Computed values

EAM (force field) gives tetrataenite (NiFe) (uniaxially strained by +1% along [001]) a lowest q = 0 optical phonon frequency ν_opt (minus sign if imaginary) of 195.0 1/cm.

PET-OMAD-S+D3(BJ) (machine-learned potential) gives wurtzite indium phosphide (+1% equibiaxial strain in (0001)) a lowest q = 0 optical phonon frequency ν_opt (minus sign if imaginary) of 50.61 1/cm.

MACE-MPA-0 (machine-learned potential) predicts that O6 Pb1 Sr1 Ti2 (I4mm) has a lowest q = 0 optical phonon frequency ν_opt (minus sign if imaginary) of 37.78 1/cm.

LDA gives Cd2SSe (P-4m2) a lowest q = 0 optical phonon frequency ν_opt (minus sign if imaginary) of 47.32 1/cm.

r²SCAN predicts that hcp Ag (P63/mmc) has a lowest q = 0 optical phonon frequency ν_opt (minus sign if imaginary) of 68.99 1/cm.

PBE gives Cu1 Sn1 (P4/mmm) a lowest q = 0 optical phonon frequency ν_opt (minus sign if imaginary) of 68.32 1/cm.

PBEsol predicts that NaLaZr2O6 (Imm2) (+2% uniaxial strain along [010]) has a lowest q = 0 optical phonon frequency ν_opt (minus sign if imaginary) of -28.27 1/cm, an average high-frequency dielectric constant of 4.835 and a polarization-averaged long-wavelength refractive index of 2.199.

PBE+D3(BJ) gives tungsten disulfide (P63/mmc) (-1% equibiaxial strain in (0001)) a lowest q = 0 optical phonon frequency ν_opt (minus sign if imaginary) of 29.93 1/cm and an average high-frequency dielectric constant of 11.56. As measured, unstrained WS2 (3R, R3m) has an electronic permittivity of 6.8 (along c, from reflectance at 0.83 um, at liquid-nitrogen temperature).

r²SCAN gives La2S2Te (P-3m1) (on the lattice of Nd2S2Te) a lowest q = 0 optical phonon frequency ν_opt (minus sign if imaginary) of 84.92 1/cm.

SevenNet-0+D3(BJ) (machine-learned potential) gives BiSbS2I2 (Pmn21) (+1.5% uniaxial strain along [100]) a lowest q = 0 optical phonon frequency ν_opt (minus sign if imaginary) of 25.71 1/cm.

SevenNet-0 (machine-learned potential) gives Al1 As1 Ga1 N1 (P3m1) (+2% equibiaxial strain in (0001)) a lowest q = 0 optical phonon frequency ν_opt (minus sign if imaginary) of 87.39 1/cm.

PET-MAD-S 1.6 (machine-learned potential) predicts that rutile titanium dioxide (-1.5% equibiaxial strain in (100)) has a lowest q = 0 optical phonon frequency ν_opt (minus sign if imaginary) of -30.23 1/cm.

SevenNet-0 (machine-learned potential) gives Fe1 O3 Sc1 (R-3) a lowest q = 0 optical phonon frequency ν_opt (minus sign if imaginary) of 162.2 1/cm.

MACE-MPA-0 (machine-learned potential) gives α-zirconium (+1% equibiaxial strain in (10-10)) a lowest q = 0 optical phonon frequency ν_opt (minus sign if imaginary) of 63.82 1/cm.

PBE gives chalcopyrite copper gallium diselenide (I-42d) (-1.5% equibiaxial strain in (001)) a lowest q = 0 optical phonon frequency ν_opt (minus sign if imaginary) of 62.45 1/cm.

MACE-MPA-0 (machine-learned potential) predicts that Ge1 O8 Si2 Zr1 (I-4m2) has a lowest q = 0 optical phonon frequency ν_opt (minus sign if imaginary) of -124.6 1/cm.

LDA predicts that ordered Mg0.5Zn0.5O (P-4m2) (+1.2% equibiaxial strain in (100)) (remark: doubtful) has a lowest q = 0 optical phonon frequency ν_opt (minus sign if imaginary) of 189.5 1/cm.

r²SCAN gives body-centered tetragonal zinc oxide (+3% equibiaxial strain in (001)) a lowest q = 0 optical phonon frequency ν_opt (minus sign if imaginary) of 73.95 1/cm.

PBEsol predicts that ordered CdS0.5Te0.5 (P3m1) has a lowest q = 0 optical phonon frequency ν_opt (minus sign if imaginary) of 28.19 1/cm.

PBEsol gives SiC (P3m1) (+1% uniaxial strain along [0001]) a lowest q = 0 optical phonon frequency ν_opt (minus sign if imaginary) of 162.6 1/cm, an average high-frequency dielectric constant of 7.188, a polarization-averaged long-wavelength refractive index of 2.681 and a birefringence (ne − no) of 0.057. Experimentally, unstrained SiC (3C, F-43m) has an electronic permittivity of 6.52 (300 K). Experimentally, unstrained SiC (moissanite, P63mc) has a size of the birefringence of 0.043 (synthetic). Experimentally, unstrained SiC (wurtzite, P63mc) has a refractive index of 2.654.

MACE-MPA-0+D3(BJ) (machine-learned potential) gives Bi1 Nb1 O6 Sr2 (I4/m) a lowest q = 0 optical phonon frequency ν_opt (minus sign if imaginary) of -113.0 1/cm.

MACE-MPA-0 (machine-learned potential) predicts that Ge1 Li4 O4 Zn1 (C2/m) has a lowest q = 0 optical phonon frequency ν_opt (minus sign if imaginary) of -185.4 1/cm.

PBEsol gives ordered Sc0.5Ga0.5N (R-3m) a lowest q = 0 optical phonon frequency ν_opt (minus sign if imaginary) of 134.7 1/cm and an average high-frequency dielectric constant of 8.990.

PBE gives Ba2 O6 Sn1 Ti1 (P4/mmm) a lowest q = 0 optical phonon frequency ν_opt (minus sign if imaginary) of -295.3 1/cm, an average high-frequency dielectric constant of 5.432, a polarization-averaged long-wavelength refractive index of 2.331 and a birefringence (ne − no) of 0.040.